DFT results

Q: What does rev-vdW-DF2 give for atomic N adsorbed on Rh(111) precovered with 6.0 N per nm² (1.01 nm² cell) (remark: the layer rearranges into a lower form than its reference)?
A: The net Bader charge of the adsorbate is -0.63 e, the Δφ on adsorption is 0.07 eV and the highest harmonic wavenumber of the adsorbate is 562 cm⁻¹.

Q: What does optB88-vdW//rev-vdW-DF2 give for the reaction Ru(CH2)Cp(CO)2* → RuCp(CO)2* + CH2* on Ru(0001) (remark: this method puts whole depositions too far uphill)?
A: The ΔE of reaction with adsorbates at infinite separation is -0.72 eV.

Task: estimate the binary-encounter-Bethe (BEB) theory on Hartree-Fock orbitals with an ωB97M-V threshold result for gaseous Ge(allyl)2 (name: bis(allyl)germanium) (remark: not checked against measurements).
Answer: k_ion (Maxwellian electrons, kBT = 2 eV) 1e-15 m³/s, k_ion (Maxwellian electrons, kBT = 3 eV) 6.3e-15 m³/s, k_ion (Maxwellian electrons, kBT = 5 eV) 3.2e-14 m³/s and k_ion (Maxwellian electrons, kBT = 10 eV) 1.5e-13 m³/s

Q: What does r2SCAN + T-matrix and Boltzmann transport give for Cl on N's site in BN in F-43m (charge +2, no free-carrier scattering, 1e20 defects/cm³) (remark: this method missed its lab check on dopants that give free carriers; the defect's scattering is probably a little low)?
A: The relative reduction in κph (300 K) is 47 % and the 1/κ_defective − 1/κ_pristine at 300 K is 1.1 m K/kW.